Simulation summary

r2SCAN meta-GGA predicts that a (010)-oriented magnesium ditelluride surface (Pnnm) (7.0-Å-thick slab) has a γ$_{surf}$ of 0.29 J/m2.